Computed values

yttrium boride (YB6) in Pm-3m, cubic | r2SCAN meta-GGA | mean atomic volume 10 Å³ per atom
copper nickel oxide (CuNi2O4) in Fd-3m, cubic | GGA-PBEsol | lattice parameter along the a axis 8.081 Å | density 6.165 g/cc | mean nearest-neighbor separation 1.921 Å | minimum first-shell distance around O 1.919 Å | maximum first-shell bond length around oxygen 1.936 Å
molybdenum telluride (MoTe2), 2D sheet, uniaxial strain ε_xx = +1.5%, x ∥ shortest lattice vector | MACE-MPA-0 (machine-learned potential) | E_strain 1.298 meV/atom | uniaxial membrane stress (negative in compression) 0.732 N/m
MoSSe, 2D sheet | r2SCAN meta-GGA (remark: doubtful) | work function φ 4.5 eV